First-principles data

We ran PBEsol on Ta2Ir (I4/mcm) and found that its elastic modulus C33 is 449.3 GPa, its elastic modulus C44 is 86.82 GPa, its isotropically averaged Drude plasma energy is 3.269 eV, its ħω_p,ab is 3.117 eV, its ħω_p,c is 3.554 eV and its ρ0λ averaged over transport directions is 14.03 10⁻¹⁶ Ω m².

We ran HISS+SOC on trigonal CaSnSeO6 (P312) and found that its mean atomic volume is 12.4 Å3/atom.

When orthorhombic Li2InCl3 (Immm) is calculated with r2SCAN+SOC, the hole eff. mass (directional harmonic avg.) is 0.754 m₀.

We ran PET-OMat-S (machine-learned potential) on rhombohedral ordered In0.2Ga0.8As0.4Sb0.6 (R3m) (+1.5% axial strain along [0001] at fixed cross-section) and found that its energy difference ΔE with respect to the unstrained lattice is 1.919 meV atom⁻¹ and its uniaxial stress (tension positive) is 1.410 GPa.